DFT results

Ca10P6O24S (P-3, No. 147); r2SCAN meta-GGA; heat of formation -3.12 eV/atom